Simulation summary

TaRu5CoAl5 (#119) | PET-OMat-S (machine-learned potential) | VRH shear modulus G 107.4 GPa | Young's modulus (Voigt–Reuss–Hill average) 274.0 GPa | elastic tensor component C11 345.3 GPa | elastic tensor component C12 125.6 GPa | elastic tensor component C13 134.9 GPa | elastic tensor component C33 351.2 GPa
Ni2AgCu2 (#107) | EAM (force field) | VRH shear modulus G 37.06 GPa | Young's modulus (Voigt–Reuss–Hill average) 100.4 GPa | elastic tensor component C11 170.1 GPa | elastic tensor component C12 60.07 GPa | elastic tensor component C13 106.3 GPa | elastic tensor component C33 161.1 GPa
Zn3Hg2S4Se (#119) | Stillinger-Weber (force field) | VRH shear modulus G 20.33 GPa | Young's modulus (Voigt–Reuss–Hill average) 55.72 GPa | elastic tensor component C11 109.2 GPa | elastic tensor component C12 50.18 GPa | elastic tensor component C13 58.02 GPa | elastic tensor component C33 93.11 GPa
Ne (#225) | rVV10 | VRH shear modulus G 1.71 GPa | Young's modulus (Voigt–Reuss–Hill average) 4.45 GPa | elastic tensor component C11 4.90 GPa | elastic tensor component C12 3.10 GPa | elastic tensor component C44 2.63 GPa
Ta3NbC5 (#8) | MACE-MPA-0 (machine-learned potential) | VRH shear modulus G 141.9 GPa | Young's modulus (Voigt–Reuss–Hill average) 351.8 GPa | ν_H 0.239 | longitudinal sound speed in the polycrystalline material 6.298 km s⁻¹ | transverse sound velocity v_t of the polycrystalline aggregate 3.687 km s⁻¹ | elastic Debye temperature θ_D 527.3 K
CaMnPH (#186) | MACE-MPA-0 (machine-learned potential) (remark: not the ground state) | VRH shear modulus G 29.83 GPa | Young's modulus (Voigt–Reuss–Hill average) 72.85 GPa | elastic tensor component C11 75.44 GPa | elastic tensor component C12 23.67 GPa | elastic tensor component C13 26.61 GPa | elastic tensor component C33 88.39 GPa
Ti2Ta2Ru2Co3Ni3 (#1) | MACE-MPA-0 (machine-learned potential) | VRH shear modulus G 75.81 GPa | Young's modulus (Voigt–Reuss–Hill average) 203.3 GPa | ν_H 0.341 | longitudinal sound speed in the polycrystalline material 5.482 km s⁻¹ | transverse sound velocity v_t of the polycrystalline aggregate 2.692 km s⁻¹ | elastic Debye temperature θ_D 379.0 K
Ti2Pd3NiGe3 (#38) | SevenNet-l3i5 (machine-learned potential) | VRH shear modulus G 34.74 GPa | Young's modulus (Voigt–Reuss–Hill average) 96.71 GPa | ν_H 0.392 | longitudinal sound speed in the polycrystalline material 4.861 km s⁻¹ | transverse sound velocity v_t of the polycrystalline aggregate 2.050 km s⁻¹ | elastic Debye temperature θ_D 277.2 K
TiW2Ga3 (Cmmm) | r2SCAN meta-GGA (remark: doubtful) | VRH shear modulus G 47.31 GPa | Young's modulus (Voigt–Reuss–Hill average) 130.2 GPa | ν_H 0.376 | longitudinal sound speed in the polycrystalline material 4.579 km s⁻¹ | transverse sound velocity v_t of the polycrystalline aggregate 2.044 km s⁻¹ | elastic Debye temperature θ_D 276.7 K
Sc4Bi3S (#65) | SevenNet-l3i5 (machine-learned potential) | VRH shear modulus G 26.14 GPa | Young's modulus (Voigt–Reuss–Hill average) 70.48 GPa | ν_H 0.348 | longitudinal sound speed in the polycrystalline material 4.024 km s⁻¹ | transverse sound velocity v_t of the polycrystalline aggregate 1.942 km s⁻¹ | elastic Debye temperature θ_D 221.9 K
Sr6CTeCl6 (#123) | WC | VRH shear modulus G 18.92 GPa | Young's modulus (Voigt–Reuss–Hill average) 48.11 GPa | elastic tensor component C11 86.50 GPa | elastic tensor component C12 8.72 GPa | elastic tensor component C13 10.21 GPa | elastic tensor component C33 84.53 GPa
TaCoIrNi (#47) | PET-OMat-S (machine-learned potential) | VRH shear modulus G 130.3 GPa | Young's modulus (Voigt–Reuss–Hill average) 332.1 GPa | ν_H 0.274 | longitudinal sound speed in the polycrystalline material 5.223 km s⁻¹ | transverse sound velocity v_t of the polycrystalline aggregate 2.914 km s⁻¹ | elastic Debye temperature θ_D 407.9 K
Ca3P2O8 (#64) | PET-OMat-S (machine-learned potential) | VRH shear modulus G 40.39 GPa | Young's modulus (Voigt–Reuss–Hill average) 105.0 GPa | ν_H 0.300 | longitudinal sound speed in the polycrystalline material 6.834 km s⁻¹ | transverse sound velocity v_t of the polycrystalline aggregate 3.650 km s⁻¹ | elastic Debye temperature θ_D 515.4 K [measured: Ca3P2O8 (β, R3c): Young's modulus 130 GPa (ceramic, fully dense, ultrasonic)]
Ti5AlC2 (#187) | PET-OMAD-S (machine-learned potential) | VRH shear modulus G 78.63 GPa | Young's modulus (Voigt–Reuss–Hill average) 195.6 GPa | elastic tensor component C11 264.8 GPa | elastic tensor component C12 80.54 GPa | elastic tensor component C13 61.62 GPa | elastic tensor component C33 216.1 GPa
BaCaCo2Si2 (#99) | MACE-MPA-0 (machine-learned potential) (remark: doubtful: it relaxed to a cell whose proportions differ from the given one's by over 8%) | VRH shear modulus G 23.65 GPa | Young's modulus (Voigt–Reuss–Hill average) 58.48 GPa | elastic tensor component C11 106.6 GPa | elastic tensor component C12 16.56 GPa | elastic tensor component C13 23.77 GPa | elastic tensor component C33 34.47 GPa
TiTaGe2Si2 (#22) | PET-OMat-S (machine-learned potential) | VRH shear modulus G 100.7 GPa | Young's modulus (Voigt–Reuss–Hill average) 245.9 GPa | ν_H 0.221 | longitudinal sound speed in the polycrystalline material 6.021 km s⁻¹ | transverse sound velocity v_t of the polycrystalline aggregate 3.603 km s⁻¹ | elastic Debye temperature θ_D 477.6 K